beta-Ga2O3 (C2/m) containing 3.2×10²¹ rhenium atoms per cubic centimeter in place of 8.33% of its gallium atoms, neutral dopants periodically arranged on sites with 6-fold oxygen coordination, undoped lattice constants from r2SCAN, SOC omitted / LAK on r2SCAN geometries (remark: not checked against measurements; dopant states pin the Fermi level, so the carrier count is an estimate) / calculated mean energy of the second-lowest majority-spin impurity band in the gap (above the valence band edge): 2.95 eV / calculated bottom of the second-lowest majority-spin impurity band in the gap (above the valence band edge): 2.79 eV / calculated top of the second-lowest majority-spin impurity band in the gap (above the valence band edge): 3.07 eV / filling of the second-lowest majority-spin impurity band in the gap: 100 % / share on Re of the second-lowest majority-spin impurity band in the gap: 83 % / share on Re's neighbors of the second-lowest majority-spin impurity band in the gap: 9 %
1.3×10²¹ cm⁻³ V-doped SiC (polytype 4H, P63mc, Si-site dopant fraction 2.78%), neutral dopants periodically arranged on quasi-cubic sites (4 C neighbors, Cs symmetry), undoped lattice constants from r2SCAN, SOC omitted / DFT-r2SCAN (remark: not checked against measurements; another form is close in energy, and other methods may prefer it) / calculated mean energy of the second-lowest majority-spin impurity band in the gap (above the valence band edge): 1.83 eV / calculated bottom of the second-lowest majority-spin impurity band in the gap (above the valence band edge): 1.73 eV / calculated top of the second-lowest majority-spin impurity band in the gap (above the valence band edge): 1.90 eV / filling of the second-lowest majority-spin impurity band in the gap: 0.0 % / share on V of the second-lowest majority-spin impurity band in the gap: 84 % / share on V's neighbors of the second-lowest majority-spin impurity band in the gap: 3 %